First-principles data

compound	symmetry	system	method	remark	result
zinc-blende CdTe	F-43m	vacancy of Cd next to a vacancy of Cd, charge -2, atom: Te with 3 Cd at 2.77 to 2.80 Å, 2.6 Å from the defect	r2SCAN ΔSCF	such values missed their lab check, which had only other elements	Te 3d core-level shift relative to the perfect crystal -1.04 eV; initial-state component of the tellurium 3d XPS chemical shift, referenced to the defect-free host -1.05 eV; final-state contribution to the Te 3d core-level shift relative to the perfect crystal 0.01 eV
low-cristobalite SiO₂(101) (single-silanol coverage: 4.9 nm⁻²)	-	band of the O-H stretch of OH bonded to Si (one mode per cell) at the reacting site after the step O-H* + RuCpEt(CO)2 → O-Ru(C5H5)(CO)2* + C2H6, lateral cell size 1.6 nm²	DFT (PBEsol)	such values missed their lab check in r2SCAN+rVV10; the product may have lower forms	vibrational frequency in the harmonic approximation 3682 cm⁻¹
gas-phase dissociation Te(NEt2)(OH)⁺ → Te(OH)⁺ + NEt2	-	-	ωB97M-V//ωB97X-D3(BJ)	not checked against measurements; the ion is at best metastable	dissociation energy at 0 K 3.18 eV
a-Ga-Zn-O (cation ratio Ga:Zn = 1:1)	-	O atom (bonded to 1 Ga and 3 Zn at 1.94 to 2.05 Å), defect-free, melt-quenched sample 6	LAK on r2SCAN geometries	such values missed their lab check; a learned potential made the glass	C_Q(¹⁷O) 1.44 MHz
diamond cubic Si	Fd-3m	Au on Si's site next to interstitial vanadium (V, which isn't a vacancy), charge +2, spin 1, about C2v symmetry, nucleus: Si with 4 Si at 2.35 to 2.36 Å, 4.8 Å from the atom with the most spin, mean of 2 alike	PBEsol on HSE06 geometries	the isotropic part lacks core polarization	²⁹Si a_iso -7.06 MHz; ²⁹Si anisotropic hyperfine parameter b (with A∥ = a + 2b) 0.50 MHz
TiN(111) terminated with a complete NH layer continuing the N sublattice	-	band of the antisymmetric Ti-N stretch of NH bonded to three Ti (mixed with the antisymmetric Ti-N stretch of N bonded to Mo and three Ti; 13 modes per cell) at the reacting site after the step N-H* + MoO2Cl2 → N-MoO2Cl* + HCl, lateral cell size 0.9 nm²	r2SCAN+rVV10	such values missed their lab check in r2SCAN+rVV10; an idealized termination; the product may have lower forms; less sure, as it couples to atoms that were held	harmonic vibrational frequency of the band's lowest mode 413 cm⁻¹; harmonic wavenumber of the highest mode in the band 486 cm⁻¹
the transition state of the gas-phase protolysis HfCl4 + CH3C(O)OH → Hf(CH3C(O)O)Cl3 + HCl	-	singlet path	ωB97X-D3(BJ)	-	breaking Hf–Cl bond length 2.65 Å; Mayer bond order of the breaking Hf–Cl bond 0.49; breaking H–O bond length 1.30 Å; Mayer bond order of the breaking H–O bond 0.31; incipient Hf–O bond distance 2.23 Å; Mayer bond order (MBO) of the Hf–O bond being formed 0.80
H/c-TaN(100) (cubic phase) with 7.8 H atoms nm⁻² adsorbed on the originally clean surface	-	lateral cell area of 0.77 nm²	r2SCAN+rVV10	a rebuilt layer, which a real surface needn't reach; from a provisional projection; r2SCAN+rVV10's magnetism here may be an artefact; the starting surface has a lower form	back-bond strength as mean ICOHP before modification, Ta–N bonds that stay intact at surface Ta bonding to 1 added H -4.11 eV; avg. ICOHP (Ta–N back bonds, intact), after modification, surface Ta bound to 1 added H -3.74 eV
initially clean Al(110) surface with Br at a coverage of 6.7 × 10¹⁴ cm⁻²	-	recoil ejection of Al from the surface, kick along the outward normal to the Al atom, which has 7 Al-Al and 2 Al-Br bonds to the surface and lies 2.24 Å below the highest atom, 0.90 nm² cell at 0 K, one trajectory after a recoil of 9.541 eV, the departing fragment being the kicked atoms with any ligands that hung on them, less any that have broken away	r2SCAN molecular dynamics	-	rise of the departing fragment at 239.16 fs 3.55 Å; rise of the departing fragment at 256.16 fs 4.00 Å
cubic indium sesquioxide	-	titanium-for-indium substitution paired with interstitial oxygen (Ti_{In}–Oᵢ), charge +1, on the In site with 6 O at 2.13 to 2.23 Å, atom: O with 1 O at 1.47 Å, 1 Ti at 1.98 Å and 1 In at 2.18 Å, part of the defect	HSE06 ΔSCF on r2SCAN geometries	such values missed their lab check	O 1s core-level shift relative to the perfect crystal 2.74 eV
amorphous SiO₂/monolayer MoS₂ stack	-	O dangling bond (backed by one Si) (charge -1; 1.5 Å into the amorphous SiO2 from the interface; nearest its centre are O at 0.0 Å, H at 1.4 Å and Si at 1.6 Å) in a stack	PBEsol on HSE06+D3(BJ) geometries	atoms' shifts narrowly missed their lab check; one small model of the interface	defect-induced O 1s core-level binding-energy shift without final-state effects, for an individual atom 3.5 Å from the defect centre -0.99 eV; defect-induced S 2p core-level binding-energy shift without final-state effects, for an individual atom 3.5 Å from the defect centre -0.43 eV; defect-induced Si 2p core-level binding-energy shift without final-state effects, for an individual atom 3.5 Å from the defect centre -1.08 eV; defect-induced Si 2p core-level binding-energy shift without final-state effects, for an individual atom 3.7 Å from the defect centre -1.01 eV; defect-induced S 2p core-level binding-energy shift without final-state effects, for an individual atom 4.0 Å from the defect centre -0.36 eV; defect-induced Si 2p core-level binding-energy shift without final-state effects, for an individual atom 4.1 Å from the defect centre -0.83 eV
BeTe (beryllium telluride)	No. 216	intrinsic-type stacking fault on the (111) plane, image separation of 46 Å	HSE06 on r2SCAN geometries	-	calculated band gap of the perfect crystal 2.690 eV
cyclo[C(O)CCHCHCHCH]* + O* → cyclo[C(O)CCCHCHCH]* + OH* on Ir(100)	-	-	harmonic transition-state theory on r2SCAN+rVV10//rev-vdW-DF2	the same calculation in rev-vdW-DF2 missed its lab check on barriers; the barrier may be too low, as DFT didn't follow the whole path	log10(kf/s⁻¹) at 200 °C, per site at unit coverages 3.0; log10(kf/s⁻¹) at 300 °C, per site at unit coverages 4.7; log10(kf/s⁻¹) at 400 °C, per site at unit coverages 5.9; 300 °C reverse rate constant per site at unit coverages, log10(k/s⁻¹) 3.5
substitutional As on the Mo site in freestanding 2H-MoS₂ monolayer	-	-	hybrid DFT (HSE06)	such sites, shapes and spins missed their lab check	net spin magnetic moment (q = +1) 2 Bohr magnetons; shortest As–S bond length, charge state +1 2.44 Å; Bader charge of the As atom in charge state +1 1.04 e; net spin magnetic moment (q = 0) 1 Bohr magnetons; shortest As–S bond length, charge state 0 2.40 Å; Bader charge of the As atom in charge state 0 1.05 e
heavily In-doped diamond (Fd-3m, doping concentration 5.5 × 10²¹ cm⁻³, 3.12% of C lattice sites)	-	neutral dopants on a regular lattice, r2SCAN cell of the dopant-free crystal, SOC off	LAK on r2SCAN geometries	not checked against measurements; its carriers are neither clearly free nor bound; the valence band edge is ill-defined	calculated mean energy of the lowest impurity band in the gap above the valence band edge 0.38 eV; calculated onset of the lowest impurity band in the gap relative to E_VBM 0.12 eV; calculated upper edge of the lowest in-gap impurity band above the VBM 1.60 eV; percent occupancy of the lowest impurity band in the forbidden gap 97 %; In-projected weight of the lowest gap impurity band 29 %; In-neighbor share of the lowest in-gap impurity band 39 %
the intermediate in the aqueous oxidation of the Si-H bond of Si(OSiH3)(SiH3)2-H (a cluster model of silicon's native oxide) by peracetic acid with HF	-	3 further explicit waters, etchant at 1 mol/L, its parts already together, multistep oxidation; at this point: adduct	B3LYP-D4/C-PCM	-	r(Si–H_leaving) 1.558 Å
zinc blende ZnS	No. 216	arsenic-for-zinc substitution (AsZn), at the chemical-potential limit giving the lowest formation energy, Δμ(As) = 0 eV, Δμ(Zn) = -1.63 eV (elemental references)	r2SCAN with HSE06 band edges	an unsure finite-size correction; not checked against measurements	formation energy E_f of the defect with charge +3 for a Fermi level at the top of the valence band -0.04 eV; formation energy E_f of the defect with charge -3 for a Fermi level at the top of the valence band 12.01 eV
amorphous 1:3:6 indium-gallium-zinc oxide	-	Ga atom (bonded to 5 O; 3.49 Å from the defect) at an O vacancy (charge +2; the missing O was bonded to 4 Zn; nearest metals Zn at 2.1 Å, Zn at 2.6 Å, Zn at 2.8 Å, Zn at 2.9 Å and Ga at 3.5 Å)	DFT (r2SCAN)	not checked against measurements; a learned potential made the glass; without the cell's charged background, about 0.2 eV higher per unit of positive charge; with the core hole its sign may differ	initial-state Ga 1s core-level shift (CLS) from the mean Ga binding energy in the defect-free film -0.06 eV; Ga 1s binding energy shift in the initial-state approximation, relative to the same atom without the defect 0.14 eV
the reactant complex of the gas-phase ligand exchange B(CH3)3 + Si(CH3)3(N(CH3)2) → B(CH3)2(N(CH3)2) + Si(CH3)4	-	singlet	PW6B95-D3(BJ)//ωB97X-D3(BJ)	not checked against measurements	enthalpy relative to the separated reactants at 298 K -39.6 kJ/mol
amorphous In-Zn oxide (In:Zn = 2:1)	-	In atom (bonded to 5 O; 2.81 Å from the defect) at interstitial H (charge -1; as H on metal; nearest metals Zn at 1.6 Å, Zn at 2.2 Å, Zn at 2.7 Å, In at 2.8 Å and Zn at 3.0 Å)	LAK on r2SCAN geometries	such values missed their lab check, which had only other elements; a learned potential made the glass; usually not the lowest form at this charge; includes a lasting rearrangement of the glass	indium-115 quadrupolar coupling C_Q 348 MHz
anatase titanium(IV) oxide	-	aluminum-for-titanium substitution paired with a fluorine-for-oxygen substitution (AlTi–FO), charge +1, spin 1/2, about C1 symmetry, nucleus: Al with 5 O at 1.84 to 1.94 Å and 1 F at 1.90 Å, part of the defect, 1.94 Å from the atom with the most spin	hybrid DFT (HSE06)	a lower, rearranged state exists	integrated spin magnetization in the atom's Voronoi volume -0.005 electrons; integrated s spin density inside the atomic PAW sphere -0.002 electrons; atomic p spin population ρp (PAW sphere) -0.004 electrons; d-orbital spin population in the atom's PAW sphere -0.001 electrons
α-Al2O3	R-3c	C on O's site next to Ge on Al's site, in its lowest form at each charge	DD-r2SCAN	not checked against measurements	(0/−) level relative to the valence band maximum 5.74 eV; rate of change with pressure of ET − EV for the (0/-1) level 13 meV/GPa; pressure coefficient of the energy separation from the (0/-1) level up to the CBM 38 meV/GPa
m-hafnium dioxide	-	interstitial fluorine (Fᵢ), direction-averaged, q = -1, n_def = 1e20 cm⁻³, carrier-phonon scattering not included	HSE06 (partly with r2SCAN force constants) + T-matrix and Boltzmann transport	the same calculation in r2SCAN missed its lab check on dopants that give free carriers; the defect's scattering is probably a little low; the host's anharmonic force constants fit less well than usual	κ_lat at room temperature with boundary scattering (L = 20 nm) 4.69 W/(m K); κ_lat at room temperature with boundary scattering (L = 100 nm) 6.90 W/(m K); κ_lat at room temperature with boundary scattering (L = 1000 nm) 9.43 W/(m K)
molecule of N₂ occupying an interstice of an amorphous InGaZnO₄ network quenched at 270 kelvin per picosecond	-	-	hybrid DFT (HSE06)	a learned potential made the glass; not checked against measurements; a lower hop is often missed; one hop doesn't show how mobile it is	σ(min. single-hop Ea) over void-adjacent sites (N₂ migration, q = 0) 0.98 eV